First-principles data

We ran r2SCAN+U on monoclinic As3 Fe2 Li3 O12 (P2$_1$/c) and found that its b-axis hole mass m$_h$,b is 3.5 m0 and its m$_h$* (∥ a) is 19 m0.